Crystal	Symmetry	Method	Remark	Energy of mixing from Cd2Zr2P3Cl3 and Hg2Zr2P3Cl3 in the C2/m structure [meV/atom]
CdHgZr$_2$P$_3$Cl$_3$	Cm, monoclinic	PET-OMAD-S (machine-learned potential)	doubtful: it includes the strain energy of another functional's geometry	0.186